Computed values

## reaction Al(N(CH3)2)(acac)* → Al(acac)* + N(CH3)2* on Al/Cu-terminated θ-CuAl2(101), acac: acetylacetonate
harmonic transition-state theory on RPBE//rev-vdW-DF2 results
log10(k_1/s⁻¹), forward step, T = 200 °C: 8.2
log10(k_1/s⁻¹), forward step, T = 300 °C: 9.2
log10(k_1/s⁻¹), forward step, T = 400 °C: 9.9
common logarithm of the rate constant of the back reaction in s⁻¹ per site, at 300 °C and unit coverages: 13.1